First-principles data

| compound | method | remark | segregation energy from its most stable site in bulk Cu (negative if bound) [eV] |
|---|---|---|---|
| GB diffusion of Zr in the Σ5 (210)[001] symmetric tilt GB of fcc Cu | r²SCAN | this method missed its lab check | -1.50 |